formula & space group & system & functional & workfunction [eV] \\
\hline
SrCu2GeSi & I4mm & (103) surface, ending in Cu over Ge & DFT-r2SCAN & 3.60 \\
tetragonal magnesium nickel oxide MgNi$_2$O$_4$ (110) & No. 141 & outermost layer a half layer of Mg, subsurface 2 O & DFT-r2SCAN & 5.08 \\
(101) CeCo₂Ge₂ surface & I4/mmm, #139 & terminated by Co over Ge & DFT-r2SCAN & 4.80 \\
monoclinic Sc$_6$SeTe$_2$ (001) & No. 12 & outermost layer Te, subsurface Sc & DFT-r2SCAN & 3.33 \\
A15 SnTa$_3$ (100) & - & outermost layer a half layer of Ta, subsurface Ta$_2$Sn & DFT-r2SCAN & 4.03 \\
orthorhombic magnesium copper phosphide MgCuP (100) & No. 62 & outermost layer Mg, subsurface Cu & DFT-r2SCAN & 2.35 \\
hexagonal rhenium nitride Re$_2$N (10-10) & No. 194 & outermost layer Re$_2$N, subsurface Re$_2$N & DFT-r2SCAN & 5.36 \\
monoclinic barium palladium antimonide Ba$_3$Pd$_2$Sb$_4$ (100) & No. 12 & outermost layer a half layer of Ba, subsurface Sb & r2SCAN+rVV10 & 3.02 \\
Fe3CoAl4 & P4/mmm & (100) surface, ending in 4 Al over Fe3Co & DFT-r2SCAN & 3.39 \\
YAg2Si2 & I4/mmm & (001) surface, ending in 2 Ag over Si & DFT-r2SCAN & 4.27 \\
tetragonal platinum silver silicide Pt$_5$AgSi (100) & No. 123 & outermost layer Pt$_2$Ag, subsurface Pt$_3$Si & DFT-r2SCAN & 4.76 \\
tetragonal yttrium chromium silicide YCr$_2$Si$_2$ (101) & No. 139 & outermost layer a half layer of Y, subsurface Cr & DFT-r2SCAN & 3.17 \\
hexagonal calcium nickel silicide CaNi$_2$Si (10-11) & No. 194 & outermost layer Ni, subsurface Ni and Ca & DFT-r2SCAN & 3.74 \\
monoclinic Ba-Ni-Pd-Au compound Ba$_8$NiPdAu$_2$ (001) & No. 10 & outermost layer a half layer of Ba, subsurface 2 Ba and NiPd & DFT-r2SCAN & 2.26 \\
tetragonal manganese silicide Mn$_5$Si$_2$ (001) & No. 92 & outermost layer Mn (out of MnSi), subsurface 2 Mn, MnSi and 2 Mn & DFT-r2SCAN & 4.04 \\
rhombohedral titanium iron rhodium antimonide Ti$_2$FeRhSb$_2$ (01-12) & No. 160 & outermost layer 2 Ti, subsurface FeRh & DFT-r2SCAN & 3.46 \\
tetragonal Sr-Au-Ga-Al compound Sr$_2$Au$_3$GaAl$_4$ (001) & No. 115 & outermost layer a half layer of Sr, subsurface Au & DFT-r2SCAN & 2.35 \\
cubic vanadium manganese iron silicide VMnFeSi (111) & No. 216 & outermost layer V, subsurface Fe & DFT-r2SCAN & 3.84 \\
monoclinic gadolinium aluminum germanide Gd$_2$AlGe$_2$ (001) & No. 15 & outermost layer Gd, subsurface 2 Ge & DFT-r2SCAN & 2.42 \\
Ni4Al3Ge & R3 & (01-12) surface, ending in Al over NiAl & DFT-r2SCAN & 4.63 \\
monoclinic calcium platinum rhodium oxide Ca$_2$PtRhO$_6$ (101) & No. 12 & outermost layer 2 O, subsurface O & DFT-r2SCAN & 5.51 \\
tetragonal lanthanum palladium platinum boride La$_2$Pd$_4$Pt$_2$B (110) & No. 139 & outermost layer Pd$_2$Pt$_2$B, subsurface Pd & DFT-r2SCAN & 4.96 \\
tetragonal Pd-Al compound Pd$_8$Al$_{21}$ (110) & No. 88 & outermost layer Al (out of 3 Al), subsurface Al, PdAl and 3 Al & DFT-r2SCAN & 4.39 \\
monoclinic hafnium zirconium oxide HfZrO (010) & No. 14 & outermost layer HfZr, subsurface HfZr & DFT-r2SCAN & 3.34 \\